First-principles data

crystal, symmetry, case, method, remark, result
gaseous SeCl(NEt2), -, name: chloro(diethylamido)selenium, binary-encounter-Bethe (BEB) theory on Hartree-Fock orbitals with an ωB97M-V threshold, not checked against measurements, total electron ionization cross section at 70 eV 19.6 Å²; total electron ionization cross section at 100 eV 18.9 Å²; total electron ionization cross section at 200 eV 14.8 Å²; total electron ionization cross section at 500 eV 8.58 Å²; total electron ionization cross section at 1000 eV 5.17 Å²
Si2N2O, Cmc21, "B on Si's site next to B on Si's site, charge -1, spin 1/2, about C1 symmetry, nucleus: N with 2 B at 1.68 to 1.69 Å and 1 Si at 1.79 Å, with the most spin", PBEsol on HSE06 geometries, -, isotropic hyperfine parameter A_iso of ¹⁴N 21.5 MHz; nitrogen-14 anisotropic hyperfine parameter (A∥ − a)/2 32.8 MHz; ¹⁴N NQCC 2.72 MHz; N↑ − N↓ in the atom's Voronoi cell 0.692 electrons